Simulation summary

With LAK on r2SCAN geometries, we obtain for a Zn atom (neighbours O at 1.92, 1.96 and 2.15 Å; H at 1.61 Å; nearest metal Zn at 2.83 Å; 1.61 Å from the defect) at interstitial H (charge -1; as H on metal; nearest metals Zn at 1.6 Å, Zn at 1.7 Å, Zn at 2.9 Å, Zn at 3.1 Å and In at 3.3 Å) in amorphous InGaZnO4 with a low mass density of 5.53 g cm⁻³ (remark: such values missed their lab check; a learned potential made the glass; usually not the lowest form at this charge) a ⁶⁷Zn quadrupole coupling C_Q (eQV_zz/h) of 25.2 MHz and a quadrupolar asymmetry of 0.54.